NbW2Mo (P2/m), (001) in-plane biaxial strain of -1% by SevenNet-0 (machine-learned potential) -> atomic volume 16.5 Å3/atom
Ga4PAs2Sb (P3m1) by PBEsol (remark: without LO-TO splitting) -> top zone-centre optical mode 352 cm^-1
CuLaNb2O7 (I-4m2) by PBEsol -> mass density 5.869 g/cm^3, mean nearest-neighbor separation 2.011 Å, a 3.853 Å, cell length c 19.07 Å, Cu-site bond length averaged over the 4 nearest neighbours 2.044 Å
RuNiZnSn (P4mm) by PBE -> mean density of states in a window of roughly ±0.2 eV centred on E_F 0.406 states/eV per atom, ⟨v_F⟩ 4.987 10⁵ m/s
rock-salt zirconium mononitride by PBEsol -> mean density of states in a window of roughly ±0.2 eV centred on E_F 0.327 states/eV per atom, ⟨v_F⟩ 10.31 10⁵ m/s
Y3Si6N11 (P4bm), (001) in-plane biaxial strain of +3% by r2SCAN -> electron effective mass m* 1.27 m₀
Cd2SeTe (R3m), +1% biaxial strain in the (0001) plane by r²SCAN+rVV10 -> strain energy 1.498 meV per atom, mean in-plane stress σ_∥ (positive = tensile) 0.761 GPa
TaMoSe2Te2 (P-6m2) by PBEsol -> mean density of states in a window of roughly ±0.2 eV centred on E_F 0.843 states/eV per atom